DFT results

| formula | case | theory | remark | result |
|---|---|---|---|---|
| Si(111) with a monolayer of H (one on each outermost Si atom) | etch step (*Si)SiI3 + HF(g) → *SiH + SiI3F(g) (HF breaking the last Si-Si back bond), 1.15 nm² cell | r2SCAN+rVV10 | - | ZPE(TS) − ZPE(adsorbed reactant) -0.13 eV; zero-point energy correction to the TS energy with respect to the isolated reactants -0.09 eV; zero-point energy correction to the adsorption energy prior to reaction 0.04 eV; zero-point energy correction to the reaction energy from separated reactants to separated products 0.02 eV |
| otherwise uncovered (110) surface of InP | reaction CH3* → CH2* + H* (decomposition of an adsorbed fragment; the group's H moves to a surface P atom that is three or more bonds from its site, and its C atom bonds to a surface In atom that is two bonds from its site) at two bonded surface atoms (In-CH3 and P-H), 1.47 nm² cell | r2SCAN+rVV10 | - | ZPE correction to Ea -0.20 eV; zero-point energy correction to the reaction energy -0.10 eV |
| bare bixbyite In2O3(111) | ligand transfer O* + SOF2 → O-SOF* + F*, which hands F to a top In atom (originally bonded to 5 O), 1.78 nm² cell | r2SCAN+rVV10 | a ligand has nearly transferred in the adsorbed state | zero-point vibrational energy correction to the barrier from the adsorbed state -0.03 eV; ZPE correction to the adsorption energy before reaction 0.04 eV |
| amorphous SiO2 with 4.1 OH per nm² | reaction O-H* + O-Al(NMe2)2* → (O)2Al(NMe2)* + HNMe2 (later ligand exchange; following O-H* + Al(NMe2)3 → O-Al(NMe2)2* + HNMe2; the grafted Al is bonded to one O and one OH of the surface), 1.45 nm² cell | r2SCAN+rVV10 | one patch of a glass that a learned potential made | zero-point correction to the activation barrier (from the start of the path) -0.08 eV |
| θ-TaN(0001) terminated by a full layer of NH at the sites of the next N layer | reaction N-TaCl4* + H → N-TaCl3* + HCl (ligand's removal by a hydrogen atom; following N-H* + TaCl5 → N-TaCl4* + HCl; the grafted Ta is bonded to one N of the surface), 0.89 nm² cell | r2SCAN+rVV10 | - | zero-point correction to Ea from the adsorbed state 0.01 eV |
| β-Si3N4(0001) with respective NH2 and NH surface densities of 6.0 and 6.0 nm⁻² | reaction Si-N-H* + WF6 → Si-N-WF5* + HF (next cycle's ligand exchange; following N-H* + SiCl4 → N-SiCl3* + HCl and then N-SiCl3* + NH3 → N-SiCl2(NH2)* + HCl and then N-SiCl2(NH2)* + NH3 → N-SiCl(NH2)2* + HCl and then N-SiCl(NH2)2* + NH3 → N-Si(NH2)3* + HCl; the grafted Si is bonded to one NH of the surface), 1.50 nm² cell | r2SCAN+rVV10 | - | ΔE_ZPE for the forward barrier from the adsorbed state -0.15 eV; ZPE correction to the TS energy (relative to separated reactants) -0.05 eV; ZPE correction to the pre-reaction adsorption energy 0.11 eV; zero-point energy correction to the reaction energy (separated reactants to separated products) -0.07 eV |
| Ge(001) surface with a 2×1 surface unit cell and H termination | reaction SnH4(g) + H* → SnH3* + H2(g) (exchange with a surface group; the two bonds swap partners) at a surface Ge atom, 2.56 nm² cell | r2SCAN+rVV10 | - | zero-point correction to Ea from the adsorbed state -0.01 eV; ZPE correction to the transition state energy, referenced to the separated reactants 0.02 eV; ZPE correction to the adsorption energy of the unreacted adsorbed state 0.03 eV; zero-point energy correction to the reaction energy from the separated reactants to the separated products -0.08 eV |
| clean Ge(001)-2×1 | reaction PH3(g) → PH2* + H* (dissociative adsorption; PH2 goes to the B atom and H to the Ge atom) at the two atoms of one dimer (bare Ge and bare B), 2.56 nm² cell | r2SCAN+rVV10 | - | zero-point correction to Ea from the adsorbed state -0.15 eV; ZPE correction to the transition state energy, referenced to the separated reactants -0.02 eV; ZPE correction to the adsorption energy of the unreacted adsorbed state 0.13 eV; change in the product's energy relative to the separated reactants on including ZPE 0.05 eV |